Simulation summary

Formula & Space group & System & Functional & Remark & Near-Fermi-level density of states (DOS, window half-width ≈ 0.4 eV) [states/eV per atom] \\
\hline
NiCu3 intermetallic & C2/m, No. 12 & Vac_Cu^{×} center (site 1 of 3), 32-atom supercell & LDA & doubtful: the average over energy may be far from the value at the Fermi level itself, and can even change the other way & 0.605 \\